{"formula": "FeB-type TiSi", "sg": "Pnma", "case": "(100) surface, 13.1 Å film", "xc": "PBE", "electron work function [eV]": 2.95}
{"formula": "fluorite-type NiSi2", "case": "(111) facet, 15.6 Å thick", "xc": "r2SCAN", "electron work function [eV]": 4.67, "lab value": "NiSi2 (Fm-3m): work function 5.03 eV"}
{"formula": "orthorhombic Zr3CN2", "sg": "#71", "case": "(010) facet, 6.9 Å thick", "xc": "optB88-vdW", "electron work function [eV]": 2.71}
{"formula": "L11 NiCu", "case": "(11-20) facet, 3.7 Å thick", "xc": "BLYP", "electron work function [eV]": 3.99}
{"formula": "tetragonal CuAuSn", "sg": "#139", "case": "(001) facet, 12.8 Å thick", "xc": "r2SCAN", "electron work function [eV]": 4.62}
{"formula": "GeSi4C", "sg": "Imm2", "case": "(010) surface, 3.7 Å film", "xc": "r2SCAN", "electron work function [eV]": 4.77}
{"formula": "CoCuAl", "case": "(100)-cut slab, ~7 Å thick, outermost Al replaced by Ti", "xc": "PBE", "electron work function [eV]": 3.99}
{"formula": "NaAuPb", "sg": "Fmmm", "case": "(110) surface, 9.8 Å film", "xc": "PBEsol", "electron work function [eV]": 3.32}
{"formula": "rocksalt InP", "case": "(001) facet, 8.2 Å thick", "xc": "PBEsol", "electron work function [eV]": 4.85, "lab value": "InP (zincblende, F-43m): work function 4.65 eV"}
{"formula": "TiSnAs2Te2", "sg": "Imm2", "case": "(100) surface, 7.3 Å film", "xc": "PBE", "electron work function [eV]": 4.58}
{"formula": "CoAg", "case": "(11-20)-cut slab, parent-cubic {110} orientation, thickness of about 8 Å, with replacement of the outermost silver by ruthenium", "xc": "PBE", "electron work function [eV]": 4.18}
{"formula": "BeZn3Si4C4S4", "case": "atomically thin sheet", "xc": "PBE", "remark": "doubtful", "electron work function [eV]": 4.06}